Au<sub>7</sub>Bi<sub>2</sub> (No. 166) / r2SCAN meta-GGA / abs. cross section per particle volume (small sphere in water, 400–700 nm) 15 μm²/μm³ / abs. cross section per particle volume (small sphere in water, 700–1350 nm) 3.8 μm²/μm³
BaMgZn<sub>2</sub>Al<sub>2</sub> (No. 164) / r2SCAN meta-GGA / ⟨V<sub>Bader</sub>⟩(Ba) 29.9 Å³ / ⟨V<sub>Bader</sub>⟩(Mg) 6.6 Å³ / ⟨V<sub>Bader</sub>⟩(Zn) 28.0 Å³ / ⟨V<sub>Bader</sub>⟩(Al) 22.3 Å³